BaSr3Pt2 (space group R3m); PBEsol; crystal density 5.73 g/cm3; N(EF) 0.37 per eV per atom
NaLaSiO4 (space group Pnma); r2SCAN; crystal density 4.14 g/cm3; formation energy ΔEcp relative to the most competing phases 12 meV atom⁻¹; cohesive energy 6.16 eV atom⁻¹
Zr2PTe2 (space group P-3m1); r²SCAN+rVV10; crystal density 6.09 g/cm3; cohesive energy 5.39 eV atom⁻¹; N(EF) 0.326 per eV per atom
PbIBr (space group P21/m); r²SCAN+rVV10; crystal density 6.29 g/cm3; cohesive energy 2.88 eV atom⁻¹
LiRu2Sn (space group Fm-3m); r2SCAN; crystal density 9.23 g/cm3; cohesive energy 4.29 eV atom⁻¹; N(EF) 1.023 per eV per atom
CsCu2P (space group P4/nmm); r²SCAN+rVV10; crystal density 4.87 g/cm3; formation energy ΔEcp relative to the most competing phases 35 meV atom⁻¹; cohesive energy 3.42 eV atom⁻¹
KHg2In2 (space group I4/mmm); r2SCAN; crystal density 7.69 g/cm3; formation energy ΔEcp relative to the most competing phases 29 meV atom⁻¹; cohesive energy 1.52 eV atom⁻¹; N(EF) 0.44 per eV per atom
ordered Hf0.5Ti0.5Pt3 (space group P4/mmm); r2SCAN; crystal density 18.61 g/cm3; formation energy ΔEcp relative to the most competing phases 9 meV atom⁻¹; cohesive energy 6.67 eV atom⁻¹; N(EF) 0.14 per eV per atom
LuZn2Ga2 (space group I4/mmm), spin-unpolarized; r2SCAN; crystal density 8.52 g/cm3; cohesive energy 2.97 eV atom⁻¹; N(EF) 0.154 per eV per atom
BaMoOsP2 (space group I-4m2); r2SCAN; crystal density 7.80 g/cm3; cohesive energy 5.24 eV atom⁻¹; N(EF) 0.713 per eV per atom
LiBe2F5 (space group C2221); r²SCAN+rVV10; crystal density 2.29 g/cm3; formation energy ΔEcp relative to the most competing phases 36 meV atom⁻¹; cohesive energy 5.15 eV atom⁻¹
LiSrSb (space group Pnma); r²SCAN+rVV10; crystal density 4.41 g/cm3; formation energy ΔEcp relative to the most competing phases -86 meV atom⁻¹; cohesive energy 3.26 eV atom⁻¹